| compound | space group | case | method | result | observed |
|---|---|---|---|---|---|
| Mo4S6SeTe | Pm | at 2 gigapascals | SevenNet-l3i5+D3(BJ) (machine-learned potential) | atomic volume 17.9 Å³/atom | - |
| TaFe2 | P63/mmc | - | revPBE | density of electronic states g(E) within roughly 0.4 eV on either side of the Fermi level 1.222 states/eV per atom; spin polarization P close to the Fermi level -9.78 %; maximum spin magnetic moment on a single atom 1.559 μB | - |
| zinc-blende InP | F-43m | - | r²SCAN+D3(BJ) | Hill-averaged shear modulus G_H 34.71 GPa; Hill-averaged Young's modulus 89.55 GPa; second-order elastic constant C11 100.7 GPa; second-order elastic constant C12 56.17 GPa; second-order elastic constant C44 46.77 GPa | shear modulus = 33 GPa, Young's modulus = 89 GPa, C11 = 101.1 GPa (zincblende, 300 K), C12 = 57.6 GPa (single crystal, 298 K), C44 = 45.6 GPa (298 K) |
| ZnNiMg | Imma | at 9 gigapascals | DFT-PBEsol | lattice parameter a 4.790 Å; b lattice parameter 4.944 Å; unit-cell edge length c 6.626 Å; calculated density 6.280 g/cm^3; average nearest-neighbor distance ⟨d_NN⟩ 2.502 Å; d_min(Ni–first shell) 2.389 Å | - |